Computed values

formula  case  method  remark  mean Bader charge before modification of surface O bonded to 1 H of the added atoms [e]  mean net atomic charge (Bader) after modification, surface O with 1 added H neighbours [e]  mean length of the intact back bonds to Sr, Ti before the modification (surface O bonded to 1 H of the added atoms) [Å]  mean length of the intact back bonds to Sr, Ti after the modification (surface O bonded to 1 H of the added atoms) [Å]
TiO2-terminated (001) surface of tetragonal SrTiO3, bare before adsorbing 9.9 HF per nm²  1.21 nm² cell  r2SCAN+rVV10  a rebuilt layer, which a real surface needn't reach  -1.25  -1.30  2.311  2.445